First-principles data

crystal, symmetry, system, theory, a [Å], lattice constant b [Å], c lattice constant [Å], ρ [g/cc], average nearest-neighbour interatomic distance [Å], distance from lead to the closest atom in its first coordination shell [Å]
Pb₄Cs₄I₃Cl₉, "Pm, monoclinic", "(100) biaxial strain, ε = +1%", r2SCAN, 9.463, 4.594, 17.37, 4.532, 3.032, 2.715